CrPt9Sc2 (space group P4/mmm) | r2SCAN+rVV10 | density of states within about 0.4 eV of the Fermi level 0.791 states/eV per atom | spin polarisation near the Fermi level 26.46 % | largest spin moment on one atom 3.299 μB
Ba2LaRuO6 (space group R-3), Al substituting for Ru, 1 in 4 | PBEsol (remark: not the ground state) | net spin moment of the cell 7 μB | largest spin moment on one atom 1.258 μB
Mg3Pt4Zn (space group C2/m), In substituting for Mg (next to 8 Pt and 4 Zn), 1 in 12 | BEEF-vdW (remark: doubtful: it includes the strain energy of another functional's geometry) | substitution energy 1.03 eV
TaMo2CN2 (space group P-6m2), neutral N vacancy, 24-atom cell, from the pure elements | PET-OMat-S (machine-learned potential) | defect formation energy 3.15 eV
Ta2AuAl (space group P4/mmm), (110) surface, 8.1 Å film | r²SCAN | surface energy 2.15 J/m²
Ti2AlC (space group R3m), neutral Al-on-Ti antisite (site 1 of 2), 64-atom cell | r2SCAN-L | density of states within about 0.4 eV of the Fermi level 0.436 states/eV per atom
Ca2Pt3NiGe4 (space group P-4m2), neutral Pt vacancy (4-fold site), 30-atom cell | PBEsol | density of states within about 0.4 eV of the Fermi level 0.495 states/eV per atom
AlAs2B3P2 (space group P3m1), sulfur incorporated on the phosphorus sublattice (S_P) (site 1 of 2), 1 in 8 | PBEsol | substitution energy 1.42 eV
LuPdSn (space group P31m), neutral lutetium interstitial (Lu_i), 27-atom cell, from the pure elements | r2SCAN+SOC (remark: doubtful: it includes the strain energy of another functional's geometry) | defect formation energy 4.17 eV
AuCl2K(11-20) (space group P63/mmc), 12.4 Å film | HSE06 | calculated band gap 4.78 eV
Li7O6Ta (space group R3), sodium incorporated on the lithium sublattice (Na_Li) (site 2 of 3), 1 in 14 | HSE06 | substitution energy 1.48 eV
GaInO6W (space group P-421m) | PET-OMat-S (machine-learned potential) | bulk modulus 177 GPa